Calculated properties

Mg3CdO4 (Pm-3m), +1% biaxial strain in the (001) plane
functional: HSE06@PBE
theoretical minimum direct band gap: 4.638 eV

Al3Ni3YZr2 (Imm2, #44), biaxially strained by +2.4% in the (001) plane, cell otherwise fixed
functional: PBE
remark: doubtful
strain-induced change in total energy: 15.62 meV/atom

CInNb2 MAX phase
functional: r²SCAN
density: 8.196 g/cm³
average distance from each atom to its closest neighbor: 2.401 Å
lattice parameter along the a axis: 3.182 Å
c lattice constant: 14.45 Å
average of the 12 shortest interatomic distances from the In site: 3.111 Å
lab value: density = 8.3 g/cm³, a = 3.17, c = 14.37 Å

Au2PbP2 (Cmcm), -1.5% biaxial strain in the (001) plane
functional: PET-OMAD-S (machine-learned potential)
strain-induced change in total energy: 5.346 meV/atom
⟨σ∥⟩ (tension positive): -2.823 GPa

BaMnSn2 (I4/mmm, #139)
functional: PET-OMat-S (machine-learned potential)
atomic volume: 31.7 Å³/atom

Mg2ZrTiO6 (I4/m)
functional: MACE-MPA-0 (machine-learned potential)
atomic volume: 11.8 Å³/atom

Nb2MnB2 (P4/mbm), no spin
functional: LDA
density of states N(E) averaged over approximately EF ± 0.2 eV: 0.643 states/eV per atom

F5MnNa (C2/c, #15)
functional: PBE+U
formation enthalpy: -2.69 eV per atom